Simulation summary

Calculations on trigonal Cd3Pb3Se2Te4 [P3m1] (same cell size and shape as Cd3Hg3Se2Te4) with DFT-PBE yield a mean NN distance of 2.825 angstrom and an average Pb-site bond length (4 nearest neighbors) of 3.006 angstrom.